DFT (r2SCAN) run on PuIrIn5 (P4/mmm) finished: Pu 6d partial density of states at the Fermi level per eV per Pu atom = 0.39, Pu 5f partial density of states at the Fermi level per eV per Pu atom = 1.72, Ir 5d partial density of states at the Fermi level per eV per Ir atom = 0.29, In 5s partial density of states at the Fermi level per eV per In atom = 0.026, In 5p partial density of states at the Fermi level per eV per In atom = 0.20
DFT (r2SCAN) run on InZnIrCa (Cmc21) finished: resistivity–mean free path product along the worst axis = 50.1 ×10⁻¹⁶ Ω m²
DFT (r2SCAN) run on V3AsO9 (Cc) finished: elastic shear modulus = 7.5 GPa, tensile modulus = 17.9 GPa, lateral contraction ratio ν = 0.19, density = 2.62 g cm⁻³, bulk modulus B = 8.4 GPa, universal anisotropy index A^U = 1.6
DFT (r2SCAN) run on SnAu3Ca (P4/nmm) finished: formation enthalpy = -0.46 eV atom⁻¹
DFT (r2SCAN) run on TaPdZn2 (P4/mmm) finished: Ta 5d partial density of states at the Fermi level per eV per Ta atom = 0.83, Pd 4d partial density of states at the Fermi level per eV per Pd atom = 0.17, Zn 3d partial density of states at the Fermi level per eV per Zn atom = 0.016
DFT (r2SCAN) run on Mg5Sc7 (Cm) finished: average Bader volume of Sc = 22.1 Å3, average Bader volume of Mg = 25.0 Å3
DFT (r2SCAN) run on BaZrSiO5 (C2/c) finished: 5p orbital population per Ba atom (occupied states) = 5.9, band center ε_5p − E_VBM of occupied Ba states = -9.91 eV, 4d orbital population per Zr atom (occupied states) = 1.8, band center ε_4d − E_VBM of occupied Zr states = -2.80 eV, 3p orbital population per Si atom (occupied states) = 0.9, band center ε_3p − E_VBM of occupied Si states = -3.71 eV
DFT (r2SCAN) run on Pd2CoTi3 (P4/mmm) finished: DOS(EF) = 0.84 per eV per atom
DFT (r2SCAN) run on InRhZr2 (P4/mmm) finished: 4d orbital population per Zr atom (occupied states) = 3.0, DOS-weighted average of E − EF over occupied Zr 4d states = -2.06 eV, 4d orbital population per Rh atom (occupied states) = 8.2, DOS-weighted average of E − EF over occupied Rh 4d states = -3.05 eV, 5s orbital population per In atom (occupied states) = 1.1, DOS-weighted average of E − EF over occupied In 5s states = -5.97 eV
DFT (r2SCAN) run on Au2Zn (I4/mmm) finished: DOS(EF) = 0.25 per eV per atom
DFT (r2SCAN) run on Cu2Li14S9 (P-3) finished: cell volume per atom = 16.3 Å^3/atom
DFT (r2SCAN) run on Mn4La11Ge6 (C2/m) finished: net spin moment = 0.00 μ_B/atom
r2SCAN+rVV10 run on YLiNaCl5 (C2/c) finished: average Bader volume of Na = 10.8 Å3, average Bader volume of Li = 3.5 Å3, average Bader volume of Y = 13.9 Å3, average Bader volume of Cl = 35.4 Å3
r2SCAN+rVV10 run on Ba4AsS2 (Cmcm) finished: formation enthalpy = -1.83 eV atom⁻¹
r2SCAN + spin-orbit coupling run on ZnAgLiF4 (Imma) finished: r2SCAN Eg w/ SOC = 2.22 eV
DFT (r2SCAN) run on Pd5NiMg6 (Cmmm) finished: lightness (L*) = 84, CIELAB a* = -1, colour coordinate b* = 10, chroma in the CIE L*a*b* colour space = 10
hybrid DFT (HSE06) run on CrCuF5 (C2/c) finished: calculated energy band gap = 3.77 eV
DFT (r2SCAN) run on Ni9Ti2Zr (R3m) finished: real part of the dielectric constant at a wavelength of 633 nm = 13, optical dielectric constant (imaginary part, 633 nm) = 41
DFT (r2SCAN) run on Nb3Si2 (P4/mbm) finished: reflectivity at 450 nm = 47 %, reflectivity at 550 nm = 51 %, reflectivity at 633 nm = 55 %, reflectivity at 650 nm = 55 %
DFT (r2SCAN) run on Hf2Zr3Ni2 (C2/m) finished: cell volume per atom = 19.3 Å^3/atom
r2SCAN+rVV10 run on Hg2Ag2I3 (C2/m) finished: average Ag Bader charge = 0.30 e, average Hg Bader charge = 0.20 e, average I Bader charge = -0.33 e
DFT (r2SCAN) run on Rh3IrCu (P-1) finished: real part of the dielectric constant at a wavelength of 633 nm = -33, optical dielectric constant (imaginary part, 633 nm) = 34
DFT (r2SCAN) run on InCu4Ca (F-43m) finished: shortest Cu–Cu distance = 2.52 Å, minimum Ca–Cu interatomic distance = 2.98 Å, minimum Cu–In interatomic distance = 2.98 Å
DFT (r2SCAN) run on CuLiP2O6 (C2/c) finished: energy offset between the first and second valence bands = 0.43 eV